Calculated properties

1. MoSi2 (space group I4/mmm), C11b structure, in shear on (010) along [100], other stresses relaxed: r2SCAN Mo-Si bond length (most elongated bond of this type) under a shear strain of 0% 2.605 Å, Mo-Si bond length (most elongated bond of this type) under a shear strain of 1.4% 2.619 Å, Mo-Si bond length (most elongated bond of this type) under a shear strain of 3.5% 2.641 Å, Mo-Si bond length (most elongated bond of this type) under a shear strain of 7% 2.681 Å, Mo-Si bond length (most elongated bond of this type) under a shear strain of 10.5% 2.724 Å, Mo-Si bond length (most elongated bond of this type) under a shear strain of 14% 2.770 Å